Computed values

formula & space group & case & method & result \\
\hline
hafnium tungsten titanium oxide (Hf2WTiO8) & #44 & (1 0 0) facet, film 10.0 angstroms in thickness & r²SCAN & mean nearest-neighbour distance 1.944 Å; slab thickness between the outermost nuclei 9.399 Å; shortest interatomic contact 1.759 Å \\
LaNiAl4Ge2 & R-3m & (10-10) surface, 3.6 Å film & r²SCAN & mean nearest-neighbour distance 2.461 Å; slab thickness between the outermost nuclei 4.656 Å; shortest interatomic contact 2.286 Å \\
intermetallic Ti3Nb2Ru5 & #10 & (1 1 0) facet, film 8.4 angstroms in thickness & r²SCAN & mean nearest-neighbour distance 2.523 Å; slab thickness between the outermost nuclei 7.508 Å; shortest interatomic contact 2.428 Å \\
SnCoGe & F-43m & (110) surface, 18.7 Å film & r²SCAN & mean nearest-neighbour distance 2.516 Å; slab thickness between the outermost nuclei 17.02 Å; shortest interatomic contact 2.398 Å \\
Se3 Sn3 Te1 & #11 & (1 0 0) facet, film 8.8 angstroms in thickness & r²SCAN & mean nearest-neighbour distance 2.757 Å; slab thickness between the outermost nuclei 6.752 Å; shortest interatomic contact 2.655 Å \\
yttrium palladium germanide (Y2PdGe) & #11 & (0 0 1) facet, film 14.5 angstroms in thickness & r²SCAN & mean nearest-neighbour distance 2.841 Å; slab thickness between the outermost nuclei 13.07 Å; shortest interatomic contact 2.746 Å \\
ytterbium iron germanide (YbFe2Ge2) & #139 & (1 0 0) facet, film 7.7 angstroms in thickness & GGA-PBEsol & mean nearest-neighbour distance 2.449 Å; slab thickness between the outermost nuclei 6.303 Å; shortest interatomic contact 2.304 Å \\
intermetallic BaAg3In & #107 & (1 0 0) facet, film 10.0 angstroms in thickness & r²SCAN & mean nearest-neighbour distance 2.868 Å; slab thickness between the outermost nuclei 8.302 Å; shortest interatomic contact 2.726 Å \\
zirconium aluminum silicide (ZrAl2Si) & #139 & (1 0 0) facet, film 9.6 angstroms in thickness & r²SCAN & mean nearest-neighbour distance 2.698 Å; slab thickness between the outermost nuclei 7.764 Å; shortest interatomic contact 2.633 Å \\
I2 S2 Ti1 & #2 & 2D form, number of layers: 2 & HSE06+D3 & mean nearest-neighbour distance 2.421 Å; geometric thickness (center to center of the outermost atoms) 10.78 Å; mean interlayer spacing ⟨d⟩ 6.971 Å \\
SiO2 & R32 & (10-10) surface, 4.6 Å film & r²SCAN & mean nearest-neighbour distance 1.602 Å; slab thickness between the outermost nuclei 2.339 Å; shortest interatomic contact 1.526 Å \\
intermetallic FeRh2Co & #119 & (1 0 0) facet, film 7.3 angstroms in thickness & GGA-PBEsol & mean nearest-neighbour distance 2.512 Å; slab thickness between the outermost nuclei 5.418 Å; shortest interatomic contact 2.479 Å \\
intermetallic TaPd & #129 & (1 1 0) facet, film 7.0 angstroms in thickness & r²SCAN & mean nearest-neighbour distance 2.638 Å; slab thickness between the outermost nuclei 4.679 Å; shortest interatomic contact 2.614 Å \\
iridium zinc germanide (Ir6Zn5Ge) & #65 & (0 1 0) facet, film 12.7 angstroms in thickness & r²SCAN & mean nearest-neighbour distance 2.557 Å; slab thickness between the outermost nuclei 11.07 Å; shortest interatomic contact 2.499 Å \\
intermetallic Ti2NbIn & #123 & (1 1 0) facet, film 4.7 angstroms in thickness & r²SCAN & mean nearest-neighbour distance 2.698 Å; slab thickness between the outermost nuclei 2.730 Å; shortest interatomic contact 2.607 Å \\
intermetallic Ti2V2Ir & #139 & (1 1 0) facet, film 8.6 angstroms in thickness & r²SCAN & mean nearest-neighbour distance 2.512 Å; slab thickness between the outermost nuclei 6.602 Å; shortest interatomic contact 2.376 Å \\
intermetallic Mg2Co3Ga & - & film with its surfaces parallel to the (10-10) planes, about 8 Å thick, orientation given in the ordered crystal's axes, with iron in place of the outermost cobalt & GGA-PBEsol & mean nearest-neighbour distance 2.451 Å; geometric thickness (center to center of the outermost atoms) 7.073 Å; nearest-neighbour separation between a substitutional atom and the host film 2.343 Å \\
TiCrIrZn & F-43m & (110) surface, 8.5 Å film & GGA-PBEsol & mean nearest-neighbour distance 2.516 Å; slab thickness between the outermost nuclei 6.981 Å; shortest interatomic contact 2.431 Å \\
AuCu3Sn2Bi2 & P3m1 & (11-20) surface, 8.6 Å film & r²SCAN & mean nearest-neighbour distance 2.609 Å; slab thickness between the outermost nuclei 6.713 Å; shortest interatomic contact 2.469 Å \\
V6Ga2C & I4/mmm & (101) surface, 13.2 Å film & r²SCAN & mean nearest-neighbour distance 2.146 Å; slab thickness between the outermost nuclei 11.92 Å; shortest interatomic contact 1.896 Å \\
intermetallic Sc6Ag5Sn & - & film with its surfaces parallel to the (001) planes, ~7 Å thick ({110} of the parent cubic lattice), outermost Ag replaced by Mg & GGA-PBEsol & mean nearest-neighbour distance 2.915 Å; geometric thickness (center to center of the outermost atoms) 5.760 Å; nearest-neighbour separation between a substitutional atom and the host film 2.984 Å \\
Mg1 Se4 Te2 Zn5 & #157 & (10-10) facet, film 6.2 angstroms in thickness & HSE & mean nearest-neighbour distance 2.458 Å; slab thickness between the outermost nuclei 4.610 Å; shortest interatomic contact 2.380 Å \\
α-titanium & #194 & (10-11) facet, film 15.4 angstroms in thickness & r²SCAN & mean nearest-neighbour distance 2.835 Å; slab thickness between the outermost nuclei 13.57 Å; shortest interatomic contact 2.802 Å \\
intermetallic ScHfZn2 & #225 & (1 1 0) facet, film 6.9 angstroms in thickness & r²SCAN & mean nearest-neighbour distance 2.823 Å; slab thickness between the outermost nuclei 4.895 Å; shortest interatomic contact 2.804 Å \\